Simulation summary

amorphous-phase InGaZnO4, In atom (bonded to 5 O; 2.69 Å from the defect) at interstitial H (charge +1; as a hydroxyl; nearest metals Ga at 2.5 Å, In at 2.7 Å, In at 2.8 Å, Ga at 3.1 Å and In at 3.1 Å) by LAK on r2SCAN geometries (remark: such values missed their lab check, which had only other elements; a learned potential made the glass) -> quadrupole coupling C_Q of ¹¹⁵In -148 MHz